- H-terminated Si(111) with one H per top-layer Si atom, etch step (*Si)SiHF2 + HF(g) → *SiH + SiHF3(g) (HF breaking the last Si-Si back bond), 1.15 nm² cell: ωB97M-V//r²SCAN+rVV10 (remark: r2SCAN+rVV10 missed its lab check on barriers) activation barrier (from the adsorbed state) 1.57 eV, transition-state energy (relative to the separated reactants) 1.30 eV, reverse barrier (from the adsorbed products) 2.90 eV
- SiO2(101) surface (α-cristobalite) bearing 4.9 OH/nm² as single silanols, reaction O-SiMe2(NMe2)* + HCOOH → O-SiMe2(O2CH)* + HNMe2 (co-reactant's ligand exchange; following O-H* + SiMe2(NMe2)2 → O-SiMe2(NMe2)* + HNMe2; the grafted Si is bonded to one O of the surface), 1.63 nm² cell: RPBE//r²SCAN+rVV10 (remark: r2SCAN+rVV10 missed its lab check on barriers; the saddle may be that of another motion) activation barrier (from the adsorbed state) 0.69 eV, transition-state energy (relative to the separated reactants) 0.75 eV, reverse barrier (from the adsorbed products) 0.89 eV, overall barrier (largest rise from any state to a later one, desorption included) 0.75 eV